First-principles data

OH-terminated α-cristobalite SiO2(101) with 4.9 single Si-OH groups per nm², band of the O-H stretch of weakly hydrogen-bonded OH bonded to Si (the lower in wavenumber of 2 such; one mode per cell) at the reacting site after the step O-SiMe3* + [AlMe2(OiPr)]2 → O-Al2Me3(OiPr)2* + SiMe4 (earlier: SiMe3(NMe2) binds at O-H and loses NMe2 as HNMe2), 1.6 nm² supercell | r²SCAN+rVV10 (remark: the product may have lower forms) | avg. bond length (stretching bonds): 0.966 Å | Cartesian force constant of the bonded pair projected onto the bond axis: 47.0 eV/Å² | H···C hydrogen-bond length: 2.49 Å
cubic AuAl2 (Fm-3m, no. 225), suspended 0.77 nm diameter [110]-oriented nanowire, wire stoichiometry Al7Au4, 11 atoms in the 1D unit cell | PBEsol + non-self-consistent spin-orbit coupling on rescaled r²SCAN geometries | density of states at the Fermi level: 0.590 states/(eV atom)
zinc-blende ZnS (F-43m, no. 216), Cr interstitial defect (Cr_{i}), under the most favourable growth conditions for the dopant, Δμ_Cr = -0.06 eV relative to the elemental phase | r²SCAN with HSE06 band edges (remark: a lower state may be missing; not checked against measurements) | formation energy (charge +2, Fermi level at VBM): -0.58 eV | formation energy (charge +1, Fermi level at VBM): 0.34 eV | formation energy (charge 0, Fermi level at VBM): 3.57 eV | formation energy (EF = Eg/2): 2.03 eV
near-interfacial V_O in an amorphous La2O3/HfO2 bilayer, both layers amorphous, d = 4.5 Å from interface 2 into a-La2O3, local coordination 4 × La | hybrid DFT (HSE06) (remark: one site in one model) | total spin magnetization in charge state +2: 0.00 Bohr magnetons | shortest La–La internuclear distance across the vacancy with defect charge q = +2: 3.94 Å
h-BN (P6_3/mmc, no. 194), complex of a H interstitial defect and substitutional O on the N site (H_{i}–O_{N}), at the measured lattice, charge +1, spin 1/2, about Cs symmetry, nucleus: B with 3 N at 1.44 to 1.46 Å, 2.35 Å from the atom with the most spin, mean of 2 alike | r²SCAN on HSE06 geometries (remark: in a test radical the isotropic part was over 25% off the all-electron value) | isotropic ¹¹B hyperfine coupling constant: -4.20 MHz | A_dip(¹¹B) (A∥ = A_iso + 2A_dip): 1.17 MHz
a-GaZnO (Ga:Zn = 1:5), mean spectrum of 8 random O atoms, pristine, quenched model 7, 1 eV broadening, energies calibrated against the measured ZnO peak | r²SCAN with half a core hole (remark: not checked against measurements; a learned potential made the glass) | X-ray absorption cross-section σ at O K-edge peak 1 of 2: 1.09 Mb | O K-edge XAS peak cross-section (peak 2 of 2): 0.46 Mb
reaction HCOOH* → HCO* + OH* on Ru(10-15) precovered with 1.2 dmbd per nm², 1.69 nm² cell, dmbd: 2,3-dimethylbutadiene | rev-vdW-DF2 | breaking C-O bond distance at the TS: 2.00 Å | ν_imag of the transition state (magnitude, slab frozen): 221 cm-1 | total net Bader charge of the adsorbed species in the TS geometry: -0.72 e | ZPVE correction to the forward barrier height: -0.07 eV
AlN(10-10) surface with one OH on every surface Al atom and one H on every surface N atom, etch step *Al + *OH + HCl(g) + H2O(g) → *Al-Cl + H2O(g) + H2O(g) (HCl turning OH into H2O, with H2O as the proton's relay), 0.93 nm² supercell | r²SCAN+rVV10 (remark: the surface is metastable, as it has a lower form) | outward surface dipole change per cell from before to after the step, with any gas-phase product removed: -0.17 e Å
clean (-111) face of m-ZrO2, reaction TiCl4 → TiCl3* + Cl* (dissociative adsorption), 1.33 nm² surface cell | r²SCAN+rVV10 | ZPE(TS) − ZPE(adsorbed reactants): 0.01 eV | zero-point energy correction to the transition-state energy relative to the separated reactants: 0.04 eV | ΔZPE of adsorption prior to reaction: 0.03 eV | zero-point correction to the overall reaction energy from separated reactants to product: 0.04 eV
the reaction Al(iPr-amd)(CH3)2* → Al(CH3)2* + iPr-amd* on Al-terminated NiAl(100), iPr-amd: N,N'-diisopropylacetamidinate | harmonic transition-state theory on rev-vdW-DF2 (remark: this method missed its lab check on barriers) | log10 k_fwd (s⁻¹) at 200 °C: 7.4 | log10 k_fwd (s⁻¹) at 300 °C: 8.5 | log10 k_fwd (s⁻¹) at 400 °C: 9.2 | base-10 logarithm of the per-site reverse rate constant in s⁻¹ at 300 °C and unit coverages: 2.2 | log₁₀ of the surface reaction probability per collision from the gas phase at 300 °C: 0.0
amorphous In-Zn oxide (In:Zn = 2:1), O atom (bonded to 3 In and 1 Zn; 2.73 Å from the defect) at an O vacancy holding one H (charge -1; as H on metal; the missing O was bonded to 3 In; nearest metals In at 1.8 Å, In at 2.1 Å, In at 2.7 Å, In at 3.5 Å and In at 3.6 Å) | HSE06 on r²SCAN geometries (remark: such values missed their lab check; a learned potential made the glass; it may ionize in a larger cell; metals trap two of the electrons, and in HSE06 such forms are almost never as stable as charge +1) | NQCC C_Q for ¹⁷O: -2.30 MHz
uncovered (111) face of rhodium, Ga atom (in a molecule with no bond to the surface; bonded to 3 C) of intact adsorbed GaEt3, 1.01 nm⁻² coverage | r²SCAN+rVV10 (remark: at best metastable, as a reacted form is lower) | minimum bond distance r_min(Ga–C): 1.96 Å | longest Ga–C bond length: 1.98 Å | Δz above the uppermost heavy atom of the adsorbate-free surface: 3.9 Å
β-Ga2O3, complex of a vacant O site and substitutional Ca on the Ga site (Va_{O}–Ca_{Ga}), Ga site with 4 O neighbours at a mean 1.84 Å and O site with 3 Ga neighbours at a mean 1.91 Å, magnetic moment 1 μ_B at q = +2 and 0 μ_B at q = +1, metastable configuration at q = +1 | DD-r²SCAN (remark: such values missed their lab check) | PL FWHM (0 K, electron capture, initial charge +2): 0.60 eV
C2H2* dissociation to 2 CH* on the Si termination of Mo3Si(110), precovered with 11.8 N per nm², 1.35 nm² surface supercell | r²SCAN+rVV10//rev-vdW-DF2 (remark: the same calculation in rev-vdW-DF2 missed its lab check on clean surfaces' barriers; the layer has a lower arrangement that the search missed; the surface itself rearranges; the layer rearranges into a lower form than its reference; may include a further rebuilding of the surface) | ΔETS relative to the clean surface (gas-phase reference for both): -0.05 eV
4H-SiC, complex of substitutional N on the C site and substitutional F on the C site (N_{C}–F_{C}), 4H structure, charge state -1, defect point group C1 | HSE06 at r²SCAN's lattice | defect bond length d_F-Si (shortest): 1.633 Å | ⟨d(N–Si)⟩ over 2 Si neighbors of the defect N: 1.748 Å
iridium at the Σ9 (114)[1-10] symmetric tilt grain boundary in bcc molybdenum, substitutional at the most compressed Mo site, one solute per 0.84 nm² | DFT (r2SCAN) (remark: this method missed its lab check) | impurity segregation energy with respect to the substitutional position in bulk Mo (negative = attractive): -1.48 eV